| Formula | Symmetry | Case | Method | Calculated E_gap [eV] |
|---|---|---|---|---|
| trigonal ordered Cs1.5Rb1.5Bi | P3m1, No. 156 | +0.8% biaxial strain in the (0001) plane | r²SCAN | 0.2 |
| orthorhombic IrAsTe | Pca21, No. 29 | -1.5% uniaxial strain along [010] | r2SCANh | 1.5 |
| LiC12 | - | sheet | r²SCAN | 0.0 |
| rhombohedral CaGeTe2O8 | R-3m, No. 166 | - | HSE12s | 0.0 |
| trigonal LaBaO6I | P312, No. 149 | - | SCAN+rVV10 | 2.6 |
| tetragonal Hf2OCl5 | I4/mmm, No. 139 | -1% biaxial strain in the (001) plane | HSE06 | 0.0 |
| tetragonal Bi4Pt4Ti3 | I-42m, No. 121 | -1% biaxial strain in the (100) plane | GW (G0W0@HSE06) | 0.7 |
| monoclinic BiLaSrBaO6 | Cm, No. 8 | on the lattice of BaSrLaTaO6 | LDA | 2.4 |